First-principles data

- a-(SiO₂)₀.₉₀₁(Al₂O₃)₀.₀₉₉: r²SCAN (remark: a learned potential made the glass) ε(0) 4.142
- amorphous 21.4B₂O₃·35.9SiO₂·16.6Al₂O₃·26.2TiO₂: r²SCAN (remark: a learned potential made the glass) ε(0) 6.112
- a-Ge₃₆Si₅Se₅₉: r²SCAN (remark: a learned potential made the glass) ε(0) 14.373
- amorphous As34Ge29S37: r²SCAN (remark: a learned potential made the glass) ε(0) 10.692
- amorphous silicon boron oxynitride (B/(Si+B) = 0.09, N/(N+O) = 0.71): r²SCAN (remark: a learned potential made the glass) ε(0) 7.310
- a-Ge₄₄Te₂₄Se₃₂: r²SCAN (remark: a learned potential made the glass) ε(0) 19.532
- a-Si₀.₅₇Zr₀.₂₂Mg₀.₂₁O₁.₆₅₉N₀.₀₈₇: r²SCAN (remark: a learned potential made the glass) ε(0) 8.724
- a-Sn₅Ge₂₆As₁₉Te₅₀: r²SCAN (remark: a learned potential made the glass) ε(0) 27.365
- amorphous 71.8HfO₂·28.2Y₂O₃: r²SCAN (remark: a learned potential made the glass) ε(0) 19.646
- a-(Al₂O₃)₀.₈(Sc₂O₃)₀.₁₂(La₂O₃)₀.₀₈: r²SCAN (remark: a learned potential made the glass) ε(0) 10.949
- amorphous In14Ge9Sn6Se71: r²SCAN (remark: a learned potential made the glass) ε(0) 13.498
- amorphous 74HfO₂·26MgO: r²SCAN (remark: a learned potential made the glass) ε(0) 17.304
- amorphous Si59C41 at 2.449 g/cm³: r²SCAN (remark: a learned potential made the glass) ε(0) 15.323
- a-Si₀.₇₁Al₀.₂₉O₁.₁₀₈N₀.₄₉₈: r²SCAN (remark: a learned potential made the glass) ε(0) 7.266
- amorphous 57SiO₂·37MgO·6GeO₂: r²SCAN (remark: a learned potential made the glass) ε(0) 6.422
- amorphous 68.2SiO₂·17.6Nb₂O₅·8.2ZrO₂·5.9TiO₂: r²SCAN (remark: a learned potential made the glass) ε(0) 8.191
- amorphous 72SnO₂·28MgO: r²SCAN (remark: a learned potential made the glass) ε(0) 12.942
- a-Hf₀.₆₈Al₀.₃₂O₀.₉₇₈N₀.₅₇₅: r²SCAN (remark: a learned potential made the glass) ε(0) 18.977
- a-(ZnO)₀.₈₅₇(In₂O₃)₀.₁₄₃: r²SCAN (remark: a learned potential made the glass) ε(0) 13.074
- a-Ge₃₁Si₂₂Te₃₀Se₁₇: r²SCAN (remark: a learned potential made the glass) ε(0) 14.031
- amorphous Si35Ba33Al32 oxynitride with 24% N: r²SCAN (remark: a learned potential made the glass) ε(0) 10.958
- amorphous Si24S76: r²SCAN (remark: a learned potential made the glass) ε(0) 4.566
- amorphous 47.9ZnO·22.7In₂O₃·29.4HfO₂: r²SCAN (remark: a learned potential made the glass) ε(0) 16.297
- a-(In₂O₃)₀.₆(Al₂O₃)₀.₄: r²SCAN (remark: a learned potential made the glass) ε(0) 12.599
- amorphous 74.2HfO₂·19.5Ta₂O₅·6.3Sc₂O₃: r²SCAN (remark: a learned potential made the glass) ε(0) 19.595
- amorphous Hf28La28Al24Ta20 oxide: r²SCAN (remark: a learned potential made the glass) ε(0) 19.077
- amorphous 54.3SnO₂·37ZnO·8.7Al₂O₃: r²SCAN (remark: a learned potential made the glass) ε(0) 14.018
- amorphous 45.9ZrO₂·36.5HfO₂·17.6La₂O₃: r²SCAN (remark: a learned potential made the glass) ε(0) 26.349
- amorphous Hf85Sc8Si7 oxynitride with 12% N: r²SCAN (remark: a learned potential made the glass) ε(0) 19.829
- amorphous B65N35 at 2.160 g/cm³: r²SCAN (remark: a learned potential made the glass) ε(0) 9.029
- amorphous Si61Al39 oxynitride with 54% N: r²SCAN (remark: a learned potential made the glass) ε(0) 8.092
- a-Ge₂₁As₂₆Te₄₃Se₁₀: r²SCAN (remark: a learned potential made the glass) ε(0) 18.212